DFT results

Calculations on the band of the bend of CH bonded to two C and Zr (mixed with the rock of CH3 bonded to N; the 3rd highest in wavenumber of 6 such; 2 modes per cell) at the reacting site after the step O-SiMe3* + ZrCp(NMe2)3 → O-Zr(C5H5)(NMe2)2* + SiMe3(NMe2) (earlier: SiMe3(NMe2) binds at O-H and loses NMe2 as HNMe2) on α-cristobalite SiO2(101) with 4.9 single silanols per nm² (1.6 nm² cell) with r2SCAN+rVV10 (remark: the product may have lower forms) yield a share of the named motion in the band of 51 %.
Calculations on B on Al's site next to Hf on Al's site in wurtzite AlN (P63mc) (in its lowest form at each charge) with HSE06 hybrid DFT (remark: not checked against measurements) yield a transition level above the valence band top at a hydrostatic volume change of -1.5% (+1/0) of 4.656 eV, a transition level above the valence band top at a hydrostatic volume change of +1.5% (+1/0) of 4.618 eV, a transition level above the valence band top at -2% biaxial strain in the (001) plane (+1/0) of 4.920 eV, a transition level above the valence band top at +2% biaxial strain in the (001) plane (+1/0) of 4.362 eV, a transition level above the valence band top at -1% strain under uniaxial stress along [100] in the most favourable orientation (+1/0) of 4.676 eV and a transition level above the valence band top at +1% strain under uniaxial stress along [100] in the most favourable orientation (+1/0) of 4.572 eV.
With rev-vdW-DF2//r2SCAN+rVV10, we obtain for the reaction SiH3CH3(g) → SiH2CH3* + H* (dissociative adsorption) at the two atoms of one dimer (bare Si and bare Si) on clean Si(001)-(2×1) under +1.5% biaxial strain (surface cell area 2.44 nm²) (remark: r2SCAN+rVV10 missed its lab check on barriers) an activation barrier (from the adsorbed state) of 0.36 eV and an overall barrier (largest rise from any state to a later one) of 0.36 eV.
Calculations on Ir(MeCp) adsorbed on Ir(111) precovered with 3.7 N per nm² (1.61 nm² surface supercell) with rev-vdW-DF2 yield a net Bader charge on the adsorbate of 0.67 e, a work function change on adsorption of -1.23 eV and a highest harmonic wavenumber of the adsorbate of 3154 cm-1.
With optB88-vdW//rev-vdW-DF2, we obtain for HI adsorbed on Si-terminated MnP-type RhSi(011) (axes b < a < c) precovered with 8.8 I per nm² (1.58 nm² cell) (remark: the same calculation in rev-vdW-DF2 missed its lab check on clean surfaces) an adsorption energy (negative if bound) of -0.38 eV.
With RPBE at r2SCAN's lattice, we obtain for a N antisite on the B site (NB) in c-BN (charge 0, C3v symmetry, atom: the defect's N, with 3 N as neighbours) a single-atom (Einstein) wavenumber (stiffest axis, with all other atoms held) of 973 cm-1.
With ωB97X-D3(BJ), we obtain for the gas-phase oxidative addition Rh(C2H4)(acac) + GeH4 → RhH(C2H4)(GeH3)(acac) (acac: acetylacetonate) (remark: the bond is only partly broken in the product) a reaction entropy at 298 K and 1 bar of -148.3 J/(mol K) and a zero-point contribution to the reaction enthalpy of 9.9 kJ/mol.
Calculations on the reaction O-H* + O-Sn(OH)3* → (O)2Sn(OH)2* + H2O (condensation; following O-H* + SnCl4 → O-SnCl3* + HCl and then O-SnCl3* + H2O → O-SnCl2(OH)* + HCl and then O-SnCl2(OH)* + H2O → O-SnCl(OH)2* + HCl and then O-SnCl(OH)2* + H2O → O-Sn(OH)3* + HCl; the grafted Sn is bonded to one O and one OH of the surface) on hydroxylated rutile-SnO2(110) carrying 4.7 terminal OH nm⁻² and 4.7 bridging OH nm⁻² (surface cell area 1.29 nm²) with rev-vdW-DF2//r2SCAN+rVV10 (remark: not checked against measurements; sensitive to the slab's thickness) yield a reaction energy (to the separated products) of 1.06 eV, a reaction energy (to the separated products, at the best site found) of 0.79 eV, a reaction energy (to the adsorbed products, before desorption) of 0.00 eV and a desorption energy of the gaseous product of 1.06 eV.
Calculations on the reaction Hf(NH2)Cp2Cl2* → HfCp2(NH)Cl2* + H* on Hf/N-terminated HfN(100) with harmonic transition-state theory on optB88-vdW//rev-vdW-DF2 (remark: the same calculation in rev-vdW-DF2 missed its lab check on barriers) yield a log10 of the backward rate constant in s⁻¹ (300 °C, per site at unit coverages) of 3.2.
Calculations on a surface Mo atom (bonded to H and 10 Mo; level with the adsorbate-free surface's top heavy atom) beside intact adsorbed Hf(OtBu)4 on clean Mo(110) surface (θ = 0.65 nm⁻²) with r2SCAN on r2SCAN+rVV10 geometries yield a Bader charge of Mo (ground state) of 0.03 e and a Bader charge of Mo (with the core hole, counting its charge) of -0.40 e.
With PBEsol ΔSCF on r2SCAN geometries, we obtain for a P-for-Si substitution (PSi) in zircon-type ZrSiO4 (charge -1, atom: Si with 4 O at 1.67 to 1.71 Å and 1 P at 2.32 Å, 2.3 Å from the defect) (remark: such values missed their lab check; the frozen core may make Si's shifts 10 to 20% too large) a core-level Si 2p binding-energy shift (relative to the perfect crystal) of -0.50 eV.
With HSE06 on r2SCAN geometries, we obtain for an O atom (bonded to 1 Ga and 3 Zn; 3.31 Å from the defect) at an O vacancy (charge 0; the missing O was bonded to 4 Zn; nearest metals Zn at 1.5 Å, Zn at 1.6 Å, Zn at 1.9 Å, Zn at 2.2 Å and Zn at 3.1 Å) in amorphous Ga-Zn-O with Ga:Zn = 1:2 (remark: such values missed their lab check; a learned potential made the glass) a quadrupole coupling C_Q of ¹⁷O of 2.37 MHz.
With HSE06//r2SCAN+rVV10, we obtain for the reaction NH2(surface) + 1/2 Br2(g) → Br(surface) + 1/2 N2(g) + H2(g) on GaN(10-10) with 4.1 × 10¹⁴ NH2 cm⁻² replaced by Br, starting from one NH2 per top Ga and one H per top N (surface unit cell of 0.99 nm²) (remark: not checked against measurements) a mean reaction energy (from zero up to this coverage) of -0.48 eV.
Calculations on S trapped at a vacancy of Ta in TaN (P-62m) (lowest-energy Ta site, S coordinated by 1 Ta and 3 N, vacancy formation energy included, S referenced to S2 gas and Ta to the pure element) with r2SCAN+rVV10 on rescaled r2SCAN geometries (remark: not checked against measurements) yield a solution energy (without zero-point energy) of 4.76 eV and a solution energy (with zero-point energy from r2SCAN) of 4.78 eV.
Calculations on polar orthorhombic (Pca21) ZrO2 with La on 3.12% of the cation sites and H on 1.56% of the anion sites (stress-free, one quasi-random Zr31LaO63H cell, uniform polarization reversal through the tetragonal structure) with HSE06 on r2SCAN+rVV10 geometries yield a calculated band gap (at the transition state) of 5.5 eV.
With DD-PBE0 on r2SCAN+rVV10 geometries, we obtain for perovskite BaZrO3 with 1 Mg for Ba in 8 formula units (stress-free, space group Amm2) (remark: not checked against measurements) a calculated band gap of 5.3 eV.